Calculated properties

- AgNbO3 (space group Pm-3m): r2SCAN meta-GGA directionally averaged hole effective mass (harmonic mean) 1.642 m₀
- ordered GaSe₀.₅S₀.₅, 2D slab, biaxially strained in plane by +2%: r2SCAN meta-GGA (remark: doubtful) directionally averaged hole effective mass (harmonic mean) 2.595 m₀
- CoNi₂SO₆ (space group R3): AM05+U (remark: doubtful) directionally averaged hole effective mass (harmonic mean) 3.457 m₀
- CdHgBe3Se5 (space group Imm2), -2.4% uniaxial strain along [100]: vdW-DF2 directionally averaged hole effective mass (harmonic mean) 0.339 m₀
- MgZnSiO₄ (space group C2/m), -3% axial strain along [010] at fixed cross-section: r2SCAN meta-GGA (remark: doubtful) directionally averaged hole effective mass (harmonic mean) 1.587 m₀
- SeSnO4 (space group Cmmm): GGA-PBEsol directionally averaged hole effective mass (harmonic mean) 0.604 m₀
- ordered Sr₀.₅Ba₀.₅HfO₃ (space group P4/mmm): r2SCAN meta-GGA (remark: doubtful) directionally averaged hole effective mass (harmonic mean) 1.248 m₀
- ordered PbZr₀.₅Hf₀.₅O₃ (space group P4mm), biaxially strained by +0.5% in the (001) plane: GGA-PBE directionally averaged hole effective mass (harmonic mean) 0.648 m₀, energy difference ΔE with respect to the unstrained lattice 0.422 meV/atom, avg. in-plane stress (+ = tension) 1.122 GPa
- dolomite-type CaB₂SnO₆, P = 6 GPa: optB88-vdW directionally averaged hole effective mass (harmonic mean) 2.880 m₀
- ordered Ba₀.₅Sr₀.₅ZrO₃ (space group Amm2), biaxially strained by +1.6% in the (100) plane: GGA-PBE directionally averaged hole effective mass (harmonic mean) 1.458 m₀, energy difference ΔE with respect to the unstrained lattice 6.278 meV/atom, avg. in-plane stress (+ = tension) 4.203 GPa
- ordered Ge₀.₅Si₀.₅O₂ (space group F4̄3m): GGA-PBEsol (remark: doubtful) directionally averaged hole effective mass (harmonic mean) 1.669 m₀
- ordered NaTa₀.₅Nb₀.₅O₃ (space group P4/mmm): r2SCAN+rVV10 (remark: doubtful) directionally averaged hole effective mass (harmonic mean) 1.619 m₀
- SnCdGe2N4 (space group Cm): GGA-PBEsol (remark: doubtful: the gap is so narrow that the bands may be inverted) directionally averaged hole effective mass (harmonic mean) 0.780 m₀
- ordered YTa₀.₅Nb₀.₅O₄ (space group C2): GGA-PBE directionally averaged hole effective mass (harmonic mean) 1.819 m₀
- ordered Ga₀.₇₅Al₀.₂₅As₀.₇₅Sb₀.₂₅ (space group Pmm2): DFT-LDA (remark: doubtful: the gap is so narrow that the bands may be inverted) directionally averaged hole effective mass (harmonic mean) 0.052 m₀
- In₄Al₃P₇ (space group R3m): PBE+D3(BJ) directionally averaged hole effective mass (harmonic mean) 0.231 m₀